DFT results

FePt6Pd (P4/mmm, #123), Vac_Pd (q = 0) center, 32-atom cell by GGA-PBEsol (remark: doubtful) → net spin moment of the cell 17.52 μB
alpha-PbO2-type SnO2, Au_Sn center, 1 in 8 by r²SCAN → net spin moment of the cell 1 μB, largest spin moment on one atom 0.400 μB
LiRhGa2 (Fm-3m), Fe substituting for Rh, 1 in 8 by HSE06 (remark: doubtful) → net spin moment of the cell 2.393 μB
wurtz-stannite Cu2CdSiS4, Sb_Cd center, 1 in 4 by r²SCAN → net spin moment of the cell 1 μB, largest spin moment on one atom 0.283 μB
AsOF (Cc, #9), Ge_As center, 1 in 12 by optB86b-vdW → net spin moment of the cell 1 μB
Hg2TeBr3 (P2_1/c, #14), Li_i (q = 0) center, 24-atom cell by rVV10 → net spin moment of the cell 1 μB, largest spin moment on one atom 0.277 μB
K4H3F (Pm-3m, #221), Vac_F (q = 0) center, 32-atom cell by GGA-PBEsol → net spin moment of the cell 1 μB, largest spin moment on one atom 0.010 μB
phenacite-type Ge3N4, Ta_Ge center, 1 in 12 by r²SCAN → net spin moment of the cell 0.944 μB
orthorhombic CuGeO3 (Pmma), Pd substituting for Ge, 25% Pd by optB86b-vdW (remark: not the ground state) → net spin moment of the cell 0.090 μB, largest spin moment on one atom 0.369 μB
WMoAs2Br2 (P3m1), neutral As vacancy (next to 3 Mo), 24-atom cell by r2SCAN+D3(BJ) (remark: doubtful: the moment doesn't fit the electron count, so bands are partly filled on this k-mesh) → net spin moment of the cell 1.126 μB, largest spin moment on one atom 0.406 μB
Sr3Bi2 (R-3c, #167), H_i (q = 0) center, 30-atom cell by LDA → net spin moment of the cell 0.970 μB, largest spin moment on one atom 0.298 μB
M-YTaO4 (C2/c), Sr substituting for Ta, 1 in 4 by MS-B86bl → net spin moment of the cell 3.001 μB, largest spin moment on one atom 0.508 μB
Mg3Cd3Se4Te2 (P3m1, #156), Bi_Se center (site 1 of 4), 1 in 16 by BLYP (remark: doubtful: the moment doesn't fit the electron count, so bands are partly filled on this k-mesh) → net spin moment of the cell 0.556 μB, largest spin moment on one atom 0.198 μB
TiVO4 (Pmc2_1, #26), Va_Ti (q = 0) center, 24-atom cell by r²SCAN → net spin moment of the cell 0.000 μB
KCr5S8 (C2/m, #12), K_i (q = 0) center, 28-atom cell by LDA (remark: not the ground state; doubtful: the moment doesn't fit the electron count, so bands are partly filled on this k-mesh) → net spin moment of the cell 29.59 μB, largest spin moment on one atom 3.181 μB
fergusonite LaNbO4 (C2/c, #15), K_La center, 1 in 4 by r²SCAN → net spin moment of the cell 2 μB, largest spin moment on one atom 0.504 μB